| compound | theory | remark | result |
|---|---|---|---|
| amorphous C83N9Si8 at 2.609 g/cm³ | r²SCAN+rVV10 | a learned potential made the glass; this method failed its lab check; its conductivities tend to be low | Allen-Feldman thermal conductivity at 300 K 1.64 W/(m K); thermal diffusivity at 300 K 0.853 mm²/s |
| amorphous HfO2–Al2O3–ZrO2 (72 mol% HfO2, 22 mol% Al2O3, 6.1 mol% ZrO2) | r²SCAN+rVV10 | a learned potential made the glass | electronic dielectric constant 3.90; static dielectric constant 15.9 |